DFT results

| crystal | system | functional | remark | result |
|---|---|---|---|---|
| CH3CH2CH3/HfN(100) with mixed Hf/N termination | - | r2SCAN+rVV10//rev-vdW-DF2 | the same calculation in rev-vdW-DF2 missed its lab check; the program warned about an electronic state | adsorption energy (negative if bound) -0.55 eV; formation energy (against CH4(g) and H2(g)) 0.96 eV |
| WOCl4 adsorbed on hydroxylated α-Al2O3(0001), with 15.3 bridging OH per nm² | coverage 0.73 per nm², intact | rev-vdW-DF2//r2SCAN+rVV10 | not checked against measurements; a bond of the surface opens | adsorption energy (negative if bound) -0.98 eV |
| SiMe3(OH) adsorbed on α-cristobalite SiO2(101) with 2.4 OSiMe3 and 2.4 OH per nm² | molecular adsorbate, areal density 0.61 nm⁻² | ωB97M-V//r2SCAN+rVV10 | not checked against measurements; distant slab atoms move, so it may depend on the cell's size; one of several forms of this termination | adsorption energy (negative if bound) -0.78 eV |
| HfCp2Cl2 adsorbed on Si0.5Ge0.5(100)-(2×1), with one H on each dimer atom | coverage 0.82 per nm², intact | RPBE-D3//r2SCAN+rVV10 | not checked against measurements; one random arrangement of the alloy | adsorption energy (negative if bound) -0.58 eV |